{"compound": "Ta3AlC4", "space_group": "Cmmm, orthorhombic", "method": "DFT-LDA", "density of states within about 0.2 eV of the Fermi level [states/eV per atom]": 0.283}
{"compound": "RhAl2", "space_group": "Fm-3m", "method": "GGA-PBEsol", "density of states within about 0.2 eV of the Fermi level [states/eV per atom]": 0.476, "mean Fermi velocity [10⁵ m/s]": 8.053}
{"compound": "Cu2ZrPd", "space_group": "P4/mmm, tetragonal", "method": "revTPSS", "density of states within about 0.2 eV of the Fermi level [states/eV per atom]": 0.802, "mean Fermi velocity [10⁵ m/s]": 3.548}
{"compound": "HfVS4", "space_group": "R-3m, rhombohedral", "method": "GGA-PBEsol", "density of states within about 0.2 eV of the Fermi level [states/eV per atom]": 0.470, "spin polarisation near the Fermi level [%]": 65.89, "largest spin moment on one atom [μB]": 1.506}
{"compound": "TaTi3Si4", "space_group": "Pmmm, orthorhombic", "method": "TPSS", "density of states within about 0.2 eV of the Fermi level [states/eV per atom]": 0.588}
{"compound": "hcp zinc metal", "system": "+2% uniaxial deformation along [0001], cell otherwise fixed", "method": "PBE+D3(BJ)", "density of states within about 0.2 eV of the Fermi level [states/eV per atom]": 0.187, "uniaxial stress, positive in tension [GPa]": 2.301}
{"compound": "PdNiGe2", "space_group": "Pmn21, orthorhombic", "method": "BLYP", "density of states within about 0.2 eV of the Fermi level [states/eV per atom]": 0.310}
{"compound": "CsTiICl2", "space_group": "P4/mmm, tetragonal", "system": "under uniaxial strain of -2.25% in the [100] direction", "method": "GGA-PBEsol", "density of states within about 0.2 eV of the Fermi level [states/eV per atom]": 0.711, "spin polarisation near the Fermi level [%]": 99.99, "largest spin moment on one atom [μB]": 1.554, "energy relative to the unstrained cell [meV/atom]": 1.127, "uniaxial stress, positive in tension [GPa]": -0.677}
{"compound": "LuS2", "space_group": "P4/nmm, tetragonal", "method": "GGA-PBE", "density of states within about 0.2 eV of the Fermi level [states/eV per atom]": 0.137}
{"compound": "InGaTe2", "space_group": "R-3m", "method": "GGA-PBEsol", "density of states within about 0.2 eV of the Fermi level [states/eV per atom]": 0.424, "mean Fermi velocity [10⁵ m/s]": 9.307, "Drude plasma energy (mean over directions) [eV]": 6.599, "Drude plasma energy (in the basal plane) [eV]": 6.672, "Drude plasma energy (along c) [eV]": 6.450, "resistivity times mean free path, ρλ (mean over directions) [10⁻¹⁶ Ω m²]": 12.14}
{"compound": "CsCl-type RuSi", "space_group": "Pm-3m", "system": "+2% biaxial strain in the (001) plane, other dimensions held", "method": "GGA-PBE", "remark": "doubtful", "density of states within about 0.2 eV of the Fermi level [states/eV per atom]": 0.145}
{"compound": "VTiTaC3", "space_group": "I4mm, tetragonal", "method": "GGA-PBE", "density of states within about 0.2 eV of the Fermi level [states/eV per atom]": 0.436}
{"compound": "Mo4FeCoB4", "space_group": "P4/m, tetragonal", "system": "(110) in-plane biaxial strain of -1%", "method": "revPBE", "density of states within about 0.2 eV of the Fermi level [states/eV per atom]": 0.550, "spin polarisation near the Fermi level [%]": -13.72, "largest spin moment on one atom [μB]": 1.869}
{"compound": "TiWNiCu", "space_group": "P4mm", "method": "LAK", "density of states within about 0.2 eV of the Fermi level [states/eV per atom]": 0.536, "mean Fermi velocity [10⁵ m/s]": 3.102}
{"compound": "rhodium diselenide (RhSe2)", "space_group": "P-3m1, trigonal", "method": "PBE+D3(BJ)", "density of states within about 0.2 eV of the Fermi level [states/eV per atom]": 0.604, "mean Fermi velocity [10⁵ m/s]": 5.297, "energy relative to the pyrite structure [meV/atom]": 56.73}
{"compound": "LaGa6", "space_group": "Pm-3m, cubic", "method": "GGA-PBEsol", "remark": "doubtful: the average over energy may be far from the value at the Fermi level itself, and can even change the other way", "density of states within about 0.2 eV of the Fermi level [states/eV per atom]": 2.108}
{"compound": "WAs", "space_group": "I41md, tetragonal", "method": "MS2", "density of states within about 0.2 eV of the Fermi level [states/eV per atom]": 0.616, "mean Fermi velocity [10⁵ m/s]": 4.195}
{"compound": "ordered Sn0.4Ge0.2Si0.4", "space_group": "Imm2, orthorhombic", "system": "under uniaxial strain of -1.2% in the [100] direction", "method": "DFT-LDA", "density of states within about 0.2 eV of the Fermi level [states/eV per atom]": 0.055, "energy relative to the unstrained cell [meV/atom]": 1.252, "uniaxial stress, positive in tension [GPa]": -1.281}
{"compound": "TiTe2", "system": "sheet", "method": "DFT-LDA", "density of states within about 0.2 eV of the Fermi level [states/eV per atom]": 0.498}
{"compound": "KTiPI", "space_group": "R3m, rhombohedral", "method": "GGA-PBE", "density of states within about 0.2 eV of the Fermi level [states/eV per atom]": 0.551, "mean Fermi velocity [10⁵ m/s]": 1.065, "spin polarisation near the Fermi level [%]": 96.05, "largest spin moment on one atom [μB]": 0.764}
{"compound": "VSnS2Se2", "space_group": "P3m1", "system": "+2.25% biaxial strain in the (0001) plane", "method": "DFT-LDA", "density of states within about 0.2 eV of the Fermi level [states/eV per atom]": 0.367, "spin polarisation near the Fermi level [%]": 77.99, "largest spin moment on one atom [μB]": 1.204}
{"compound": "Ga4N3Sb", "space_group": "P3m1, trigonal", "method": "rev-vdW-DF2", "density of states within about 0.2 eV of the Fermi level [states/eV per atom]": 0.134}
{"compound": "Hf4CN2", "space_group": "I-4m2", "system": "-1.6% biaxial strain in the (100) plane", "method": "GGA-PBE", "density of states within about 0.2 eV of the Fermi level [states/eV per atom]": 0.511}
{"compound": "rock salt zirconium(IV) carbide", "space_group": "Fm-3m, cubic", "method": "revPBE", "density of states within about 0.2 eV of the Fermi level [states/eV per atom]": 0.154, "mean Fermi velocity [10⁵ m/s]": 5.666, "shear modulus (Hill average) [GPa]": 162.9, "Young's modulus (Hill average) [GPa]": 390.8, "elastic constant C11 [GPa]": 451.2, "elastic constant C12 [GPa]": 99.84, "measured": "shear modulus = 173 GPa (298 K), Young's modulus = 400 GPa (ceramic, typical value), C11 = 472 GPa (rock salt, single crystal), C12 = 98.7 GPa (cubic, single crystal, 298 K)"}
{"compound": "ZnTiAg2", "space_group": "Fm-3m, cubic", "system": "lattice parameters set to ZnTiPt2 values", "method": "DFT-LDA", "density of states within about 0.2 eV of the Fermi level [states/eV per atom]": 0.433, "mean Fermi velocity [10⁵ m/s]": 4.482}
{"compound": "Ni2IrCuAl2", "space_group": "P-4m2, tetragonal", "method": "GGA-PBEsol", "density of states within about 0.2 eV of the Fermi level [states/eV per atom]": 0.721}
{"compound": "molybdenum(IV) telluride (MoTe2)", "space_group": "Pnnm, orthorhombic", "method": "WC", "remark": "doubtful", "density of states within about 0.2 eV of the Fermi level [states/eV per atom]": 0.289}
{"compound": "NbSi3C2Ge2", "space_group": "Amm2, orthorhombic", "method": "SCAN", "density of states within about 0.2 eV of the Fermi level [states/eV per atom]": 0.293}
{"compound": "fluorite-type CoSi2", "space_group": "Fm-3m", "method": "WC", "density of states within about 0.2 eV of the Fermi level [states/eV per atom]": 0.339, "mean Fermi velocity [10⁵ m/s]": 7.551}
{"compound": "AuCu3Sn4", "space_group": "C2/m, monoclinic", "system": "+4.5% shear, axes [010] and [100]", "method": "DFT-LDA", "density of states within about 0.2 eV of the Fermi level [states/eV per atom]": 0.317}
{"compound": "InSb2AlN4", "space_group": "P-4m2, tetragonal", "method": "DFT-LDA", "density of states within about 0.2 eV of the Fermi level [states/eV per atom]": 0.381}
{"compound": "ZrMoN2", "space_group": "R-3m, rhombohedral", "method": "r²SCAN", "density of states within about 0.2 eV of the Fermi level [states/eV per atom]": 0.497, "mean Fermi velocity [10⁵ m/s]": 4.918}